First-principles data

GeS on MoTe2; r²SCAN+rVV10 with HSE06 band edges; electron barrier from the lower sheet into the upper: 0.641 eV
tetragonal CuAl2(101)/tetragonal MgF2(100) stack; r²SCAN+rVV10; shortest distance across: 1.84 Å; interface dipole: 0.380 eV